When the reaction Ru(EtCp)(dmpd)(g) + 4 H2(g) → Ru(s) + 7 C2H4(g) (dmpd: 2,4-dimethylpentadienyl) is calculated with r²SCAN+rVV10//rev-vdW-DF2 (remark: this method missed its lab check, putting depositions too far uphill), the E_elec(products) − E_elec(reactants) is 2.52 eV, the ΔG at 200 °C with each gas at 1 bar is 0.45 eV, the ΔG at 300 °C with each gas at 1 bar is -0.05 eV and the ΔG at 400 °C with each gas at 1 bar is -0.52 eV.